## Si, Se_{Si}-N_{Si} associate, charge 0, spin 1/2, about C3v symmetry, nucleus: Si with 4 Si at 2.36 Å, 4.45 Å from the atom with the most spin, mean of 3 alike
r2SCAN on HSE06 geometries results
remark: the cell is far too small for this state; sensitive to the k-mesh; the isotropic part lacks core polarization
²⁹Si isotropic hyperfine coupling constant: -14.3 MHz
axial spin-dipolar term b of the ²⁹Si A-tensor (A∥ = a_iso + 2b): 0.07 MHz